First-principles data

When Mo₄Ta₂CN₅ (space group No. 156) (+1% biaxial strain in the (0001) plane) is calculated with PBE, the a is 2.926 angstrom, the c lattice constant is 17.18 angstrom, the density ρ is 10.79 g/cm3, the average nearest-neighbor distance ⟨dNN⟩ is 2.200 angstrom, the shortest Ta–neighbor distance in the first coordination shell is 2.217 angstrom and the distance from Ta to its farthest first-shell neighbor is 2.246 angstrom.
We ran PBE on a 2D sheet of GeBiInTe₄ and found that its a is 4.305 angstrom, its average nearest-neighbor distance ⟨dNN⟩ is 2.977 angstrom, its thickness between the outermost atoms is 11.01 angstrom, its shortest Ge–neighbor distance in the first coordination shell is 2.851 angstrom and its distance from Ge to its farthest first-shell neighbor is 2.851 angstrom.